Formula, Space group, System, Functional, Remark, Result
HfGe2Si3N8, #12, "neutral N vacancy defect (VN) (next to 2 Ge and 2 Si), 56-atom cell, chemical potentials of the pure elements", PBEsol, -, formation energy E_f 3.26 eV
MgCdS2, P-4m2, "neutral Cd vacancy, 32-atom cell, from the pure elements", PBEsol+D3(BJ), doubtful: it includes the strain energy of another functional's geometry, formation energy E_f 4.74 eV
AlAuV4B2, #38, -, PBEsol, -, V/N 12.4 A^3/atom
SnPb4S4Se, #12, "neutral Sn self-interstitial (Sn_i), 30-atom cell, chemical potentials of the pure elements", r2SCAN, -, formation energy E_f 2.71 eV
TiPt2Se3Te3, P3m1, "I substituting for Te (site 1 of 3), 1 in 12", PET-OMat-S (machine-learned potential), doubtful: it includes the strain energy of another functional's geometry, substitution energy 0.40 eV
ordered GeS0.5Te0.5, #11, "(110) slab, 16.4 Å thick layer", PBEsol, -, VBM depth below vacuum 4.68 eV
GaCuLaMg, #216, "Mg-site Cd (CdMg), 1 of 8 replaced", PBEsol, -, density of electronic states g(E) within roughly 0.4 eV on either side of the Fermi level 0.435 states/eV per atom
SnHfO4, #31, "O-site N (NO) (next to 2 Hf and 1 Sn), 6.25% N doping", LDA, -, total spin moment ms of the cell 1 Bohr magnetons; max. atomic spin moment ms 0.617 Bohr magnetons
Sn3GaCu4Sr2, #115, "neutral Sn vacancy defect (VSn) (4-fold site), 30-atom simulation cell", HSE06, -, density of electronic states g(E) within roughly 0.4 eV on either side of the Fermi level 0.377 states/eV per atom
Ga2Y2Mg, #127, "(100) slab, 11.0 Å thick layer", r2SCAN, -, average nearest-neighbor distance ⟨dNN⟩ 2.819 Å; slab thickness between the outermost nuclei 9.741 Å; shortest interatomic distance d_min 2.591 Å
Bi2Si3O9, #176, "Bi-site Se (SeBi), 1 of 4 replaced", MACE-MPA-0 (machine-learned potential), -, substitution energy 3.24 eV
lutetium oxyselenide (Lu2O2Se), #194, -, PBEsol, -, E_form -3.11 eV/atom
AgPd3Ti2, #123, -, PBEsol, -, density of electronic states g(E) within roughly 0.4 eV on either side of the Fermi level 0.984 states/eV per atom
Fe5Pt4Ni4, P-1, "Mo substituting for Fe (next to 4 Fe, 3 Ni and 5 Pt), 1 in 10", PET-OMat-S (machine-learned potential), -, substitution energy 0.22 eV
zinc telluride (ZnTe), #181, "Zn-site Mg (MgZn), 1 of 12 replaced", HSE06, doubtful: it includes the strain energy of another functional's geometry, substitution energy -0.88 eV
Mg3Ge2, #96, "(100) slab, 8.0 Å thick layer", LDA, -, workfunction 3.93 eV